Computed values

## WF + O⁻ channel of DEA to gaseous WOF
r²SCAN-D4//ωB97X-D3(BJ) results
remark: not checked against measurements
thermochemical threshold at 0 K: 6.34 eV